La₈Rh₅Ag (I4̄), Cu(Rh) (site 2 of 2), 1 in 10 | DFT (PBEsol) | mean density of states in a window of roughly ±0.4 eV centred on EF 0.738 states/eV per atom